bare rutile SnO2(110), reaction SiMe3(NMe2) → SiMe3* + NMe2* (dissociative adsorption), 1.29 nm² simulation cell | r2SCAN+rVV10 (remark: not checked against measurements; sensitive to the slab's thickness) | precursor-state adsorption energy before reaction (negative = bound) -1.82 eV
cubic tungsten [Im-3m], [001]-oriented step edge on the (110) face, unreconstructed monatomic step, vicinal (750) surface, terrace width 13.4 Å, averaged over W atoms with coordination number 10 (cutoff 3.28 Å) | GGA-PBEsol | z − z_bulk (z along the outward normal of the vicinal surface) -0.07 angstrom | mean signed deviation of bond lengths from their bulk values -1.0 % | centre of the occupied d band (εd − EF) -2.45 eV
tetragonal LiCu2P2 [I4/mmm], relaxed using the r2SCAN functional | r2SCAN + Boltzmann transport with a constant relaxation time (remark: this method missed its lab check on Hall coefficients for a constant mean free path) | normal Hall coefficient at 295 K (low field along a, negative for n-type conduction) 2.43 ×10⁻¹⁰ m³/C | low-field ordinary RH (295 K, H ∥ c) 1.43 ×10⁻¹⁰ m³/C | direction-averaged ordinary low-field Hall coefficient RH at 295 K (negative for electrons) 2.10 ×10⁻¹⁰ m³/C
reaction Ru(C6H6)(chd)* → Ru(cyclo[CH2CHCHCHCHCH])(C6H6)* + H* on Ru(0001) precovered with 7.5 O per nm², 1.59 nm² cell, chd: 1,3-cyclohexadiene | RPBE//rev-vdW-DF2 (remark: any barrier to entering the layer is left out) | apparent activation barrier, referenced to the gas-phase reactant 1.62 eV